DFT results

When the complex formed by the iron interstitial and zinc on a lattice site (Fe(i)–Zn(Si)) in diamond cubic Si (charge -1, spin 3/2, about C3v symmetry, nucleus: Si with 3 Si at 2.34 to 2.37 Å, 1 Zn at 2.42 Å and 1 Fe at 2.65 Å, 2.65 Å from the atom with the most spin, mean of 3 alike) is calculated with HSE06 (remark: the isotropic part lacks core polarization), the principal ²⁹Si hyperfine value (smallest in size) is -9.95 MHz, the principal ²⁹Si hyperfine value (middle in size) is -10.4 MHz and the principal ²⁹Si hyperfine value (largest in size) is -14.1 MHz.